Computed values

When Fe13 Ge3 in Pm-3m (under uniaxial strain of +1.5% in the [110] direction) is calculated with mBEEF, the DOS near EF (about ±0.4 eV) is 0.672 states/eV per atom, the spin polarization near EF is -44.35 % and the max. atomic spin moment ms is 2.763 μB.

When Mn1 Pd4 Pt1 in C2/m is calculated with PBEsol+SOC, the DOS near EF (about ±0.4 eV) is 1.053 states/eV per atom, the max. atomic spin moment ms is 3.804 μB and the maximum absolute local orbital moment is 0.031 μB.